We ran WC on Ta substituting for Cr in C40 CrSi2 (space group P6222) (1 in 9) (remark: doubtful: it includes the strain energy of another functional's geometry) and found that its substitution energy is 0.35 eV.

We ran PET-OMat-S (machine-learned potential) on the point defect Au<sub>Mg</sub> (site 2 of 2) in ordered Mg<sub>0.5</sub>Hg<sub>0.5</sub>S (space group Cm) (1 of 8 replaced) and found that its substitution energy is 3.60 eV.

We ran HSE06 hybrid DFT on the point defect Na<sub>Sr</sub> (site 2 of 2) in Sr<sub>2</sub>CuSi (space group R3m) (1 of 26 replaced) and found that its substitution energy is 0.91 eV.

When the point defect Br<sub>Se</sub> (8-fold site) in Pd<sub>3</sub>Se<sub>2</sub> (space group Cmcm) (1 of 12 replaced) is calculated with r2SCAN meta-GGA, the substitution energy is 0.36 eV.

When the point defect Zn<sub>Al</sub> (next to 12 Ag) in Ag<sub>7</sub>Al<sub>3</sub> (space group P-1) (1 of 9 replaced) is calculated with DFT (PBEsol) (remark: doubtful), the substitution energy is 0.20 eV.

We ran DFT (PBEsol) on Ag substituting for Si in stannite Cu2HgSiTe4 (space group I-42m) (1 in 5) and found that its substitution energy is 0.72 eV.

We ran optPBE-vdW on the point defect Ir<sub>Au</sub> in gold (1 of 27 replaced) (remark: doubtful) and found that its substitution energy is 1.08 eV.

We ran LAK on the point defect I<sub>Br</sub> (site 1 of 2) in Ag<sub>2</sub>SnGeBr<sub>6</sub> (space group R3) (1 of 18 replaced) (remark: doubtful: it includes the strain energy of another functional's geometry) and found that its substitution energy is 0.44 eV.